formula, system, theory, "average distance between the defect Si atom and 3 neighboring Si atoms (64-site supercell, single k-point) [Å]"
zinc-blende SiGe, "silicon self-interstitial (Si_i), an ordered alloy, charge 0, C1 symmetry", PBEsol at r²SCAN's lattice, 2.369